Simulation summary

amorphous InGaZnO4 quenched at 270 K/ps, In atom (neighbours O at 2.10, 2.14, 2.19 and 2.40 Å; nearest metal Ga at 2.94 Å; 3.43 Å from the defect) with the most spin in its sphere at an O vacancy holding one H (charge 0; as H on metal; the missing O was bonded to 2 In and 1 Zn; nearest metals In at 2.0 Å, Zn at 2.1 Å, In at 2.6 Å, Ga at 3.2 Å and Ga at 3.3 Å) | r2SCAN (remark: a learned potential made the glass; it may ionize in a larger cell; this form is never the stable one in HSE06) | net s spin on the atom (in its PAW sphere): 0.193 electrons | net p spin on the atom (in its PAW sphere): 0.067 electrons | net d spin on the atom (in its PAW sphere): 0.002 electrons